According to PBEsol, the In<sub>Sn</sub> defect in NiAs-type CuSn (12.5% In doping) has a density of states within about 0.4 eV of the Fermi level of 0.341 states/eV per atom.

According to r²SCAN, Ag<sub>2</sub>Au<sub>9</sub>Mn [P4/mmm] (remark: not the ground state) has a density of states within about 0.4 eV of the Fermi level of 0.307 states/eV per atom, a spin polarisation near the Fermi level of -11.51 % and a largest spin moment on one atom of 4.473 μB.

According to LDA, Y4ScS5 [I4/mmm] has a density of states within about 0.4 eV of the Fermi level of 0.484 states/eV per atom.

At the optPBE-vdW level, 1T-HfTe2 [P-3m1] shows a density of states within about 0.4 eV of the Fermi level of 0.257 states/eV per atom.